Simulation summary

compound & symmetry & system & theory & remark & vertical emission energy for recombination of a conduction band electron with the defect in charge state +1 [eV] & E_abs for electron photoemission to the conduction band from q = 0 (vertical) [eV] \\
\hline
monoclinic hafnia & P2₁/c & interstitial Mo (Moᵢ), net spin 1 μB at charge +1 and 0 μB at charge 0 & HISS & the spin is unsure; such values missed their lab check & 0.51 & 2.22 \\